Calculated properties

Calculations on the gas-phase dissociative ionization e⁻ + Ga(CH2tBu)Cl2 → GaCl2 + CH2tBu⁺ (rearranged) + 2 e⁻ with ωB97M-V//ωB97X-D3(BJ) (remark: not checked against measurements) yield a thermochemical reaction threshold ΔE(0 K) of 9.53 eV.

With r²SCAN-D4//ωB97X-D3(BJ), we obtain for dissociative electron attachment to gas-phase AsCl2Br yielding AsCl2⁻ + Br (remark: not checked against measurements; a ground state's spin is unsure) a thermochemical reaction threshold ΔE(0 K) of 1.03 eV.

With PBE0-D3(BJ)//ωB97X-D3(BJ), we obtain for the gas-phase dissociative electron attachment e⁻ + RhOBr → RhO⁻ + Br (remark: not checked against measurements) a thermochemical reaction threshold ΔE(0 K) of 1.50 eV.

Calculations on the gas-phase ion-pair formation e⁻ + SeH(vinyl) → Se(vinyl)⁺ (rearranged) + H⁻ + e⁻ with B2GP-PLYP-D3(BJ)//ωB97X-D3(BJ) (remark: not checked against measurements; a ground state's spin is unsure) yield a thermochemical reaction threshold ΔE(0 K) of 10.96 eV.

With ωB97M-V//ωB97X-D3(BJ), we obtain for the electron-impact fragmentation of TaCl5(AsH3) gas into the anion TaCl5⁻ and the cation AsH3⁺ (remark: not checked against measurements) a thermochemical reaction threshold ΔE(0 K) of 7.45 eV.

Calculations on the gas-phase dissociative ionization e⁻ + SnCl2(OH2) → SnCl2⁺ + H2O + 2 e⁻ with ωB97M-V//ωB97X-D3(BJ) (remark: not checked against measurements) yield a thermochemical reaction threshold ΔE(0 K) of 10.60 eV.

With ωB97M-V//ωB97X-D3(BJ), we obtain for dissociative electron attachment to gas-phase SbH2 yielding H⁻ and SbH (remark: not checked against measurements) a thermochemical reaction threshold ΔE(0 K) of 1.87 eV.

With B2GP-PLYP-D3(BJ)//ωB97X-D3(BJ), we obtain for dissociative electron attachment to gas-phase SiH2(NH2)2 producing SiH2(NH2)⁻ and NH2 (remark: not checked against measurements) a thermochemical reaction threshold ΔE(0 K) of 3.66 eV.